With rev-vdW-DF2//r2SCAN+rVV10, we obtain for the etch step (*Ge)2(*SiH)GeH + HCl(g) → (*Ge)2GeHCl + *SiH2 (HCl breaking the Ge-Si dimer bond) on 2×1-reconstructed Si0.5Ge0.5(100) surface, one H per dimer atom (1.22 nm² surface cell) (remark: not checked against measurements; one random arrangement of the alloy) an energy of adsorption before the reaction step (negative if bound) of -0.13 eV and an energy of the product relative to the separated reactants of -0.68 eV. With LAK + Landauer transport, we obtain for the asymmetric 41.0° grain boundary (1 -11 7)/(3 -3 1) (Σ57) in fcc Ir (remark: the same calculation in r2SCAN missed its lab check) a RA of 0.658 fΩ m², a mean electron reflectivity seen from the (1 -11 7) grain of 57.1 %, a mean electron reflectivity seen from the (3 -3 1) grain of 56.1 % and a Landauer–Büttiker conductance per unit area of 0.8601 ×10¹⁵ S/m². With ωB97M-V//ωB97X-D3(BJ), we obtain for the SbCl + H⁻ channel of DEA to gaseous SbHCl (remark: not checked against measurements) a thermochemical reaction threshold ΔE(0 K) of 1.76 eV. Calculations on the reaction N2H4* → 2 NH2* on Rh(111) precovered with 3.0 CH2CHCH2 per nm² (1.01 nm² cell) with rev-vdW-DF2 (remark: not checked against measurements) yield a ΔrE for separately adsorbed species of -1.42 eV. Calculations on an In atom (bonded to 5 O; 3.42 Å from the defect) at interstitial H (charge +1; as a hydroxyl; nearest metals Ga at 2.4 Å, In at 2.6 Å, In at 2.9 Å, In at 3.1 Å and In at 3.3 Å) in amorphous phase of In-Ga-Zn-O with 10:1:1 cation stoichiometry with LAK on r2SCAN geometries (remark: such values missed their lab check, which had only other elements; a learned potential made the glass; includes a lasting rearrangement of the glass) yield a C_Q(¹¹⁵In) of 292 MHz. Calculations on the reaction MoCl4(g) + 4 HI(g) → Mo(s) + 2 I2(g) + 4 HCl(g) with optB88-vdW//rev-vdW-DF2 (remark: this method missed its lab check, putting depositions too far uphill) yield a reaction energy (electronic) of 0.71 eV, a reaction free energy at 200 °C with each gas at 1 bar of 0.38 eV, a reaction free energy at 300 °C with each gas at 1 bar of 0.30 eV and a reaction free energy at 400 °C with each gas at 1 bar of 0.21 eV. With r2SCAN on PBEsol geometries, we obtain for N lattice sites left vacant at random in trigonal Ta2N [P-3m1] (defect-to-lattice-site ratio 12.1:100, corresponding to 36% of the nitrogen positions) (remark: a cell changed shape, which a film might not allow) an approximate Ta share of the projected DOS at the Fermi level of 96 % and an approximate N share of the projected DOS at the Fermi level of 4 %. Calculations on the surface reaction CH3C(CH)O* → CH3C(C)O* + H* on the Si-terminated MnP-type RhSi(011) surface (axes b < a < c) with optB88-vdW//rev-vdW-DF2 (remark: not checked against measurements) yield a ΔrE for separately adsorbed species of 0.81 eV.